DFT results

LiMgAg3 (P4/mmm) by r²SCAN -> bulk modulus B_0 63 GPa
MoO48Sc24Y7 (R-3) by r²SCAN -> bulk modulus B_0 177 GPa
Rb2Pb2Te3 (I213) by r²SCAN+rVV10 -> bulk modulus B_0 16 GPa
chalcopyrite BCuS2 by GGA-PBEsol -> bulk modulus B_0 129 GPa
GeNd4Se3 (I4/mmm) by r²SCAN+rVV10 -> bulk modulus B_0 77 GPa
pyrochlore yttrium iridate by r²SCAN+rVV10 -> bulk modulus B_0 223 GPa
FeLi4NbO12W2 (P1) by r²SCAN+U -> bulk modulus B_0 122 GPa
SiV2 (Pnma), non-spin-polarized by r²SCAN -> bulk modulus B_0 199 GPa
CoCu3Al6 (P3m1) by r²SCAN -> bulk modulus B_0 127 GPa
Ni2GaGe3 (P-4m2) by r²SCAN -> bulk modulus B_0 122 GPa
AgErSn2 (P4/mmm) by r²SCAN+rVV10 -> bulk modulus B_0 77 GPa
cherepanovite (rhodium monoarsenide) by r²SCAN+rVV10 -> bulk modulus B_0 179 GPa
orthorhombic dimanganese boride by r²SCAN -> bulk modulus B_0 221 GPa
double perovskite barium nickel tungstate by r²SCAN+rVV10 -> bulk modulus B_0 152 GPa
Rb2Hg3Te4 (Pbcn) by r²SCAN+rVV10 -> bulk modulus B_0 20 GPa
Ca3Ge3Pd (Cmcm) by r²SCAN+rVV10 -> bulk modulus B_0 66 GPa